Crystal  System  Functional  Transition-state interatomic distance of the F–H bond made in the reaction [Å]  TS bond length of the Ge–H bond that is cleaved [Å]  TS bond length of the Ge–F bond that is cleaved [Å]  Lower bound on the imaginary mode frequency at the first-order saddle point [cm⁻¹]
otherwise bare Si(001)-(2×1)  reaction F* + H* → HF(g) (recombinative desorption) at facing atoms of two dimer rows (Ge-F and Ge-H), 2.36 nm² surface cell  r2SCAN+rVV10  1.31  1.79  2.08  1151